Calculated properties

magnesium sulfide in No. 59, Bi-on-Mg substitution (BiMg) (site 2 of 2), sublattice concentration 1/24 by rev-vdW-DF2 -> net spin magnetisation per cell 1.008 μB
Ca3SiO in No. 74, Sc-on-Ca substitution (ScCa) (11-fold site), 4.17% Sc-doped by r2SCAN -> cell parameter a 6.618 Å, b-axis lattice constant 9.308 Å, c lattice constant 6.657 Å, mean dopant–neighbour distance over the 2 closest atoms 2.166 Å, change in average atomic volume -1.123 %
RbPt2Se3 in R-3m, neutral Se vacancy, 24-atom cell, from the pure elements by PET-OMat-S (machine-learned potential) -> E_form 2.51 eV
ZrRhAs in No. 216 by LDA -> reciprocal of the direction-averaged inverse hole effective mass 0.357 m0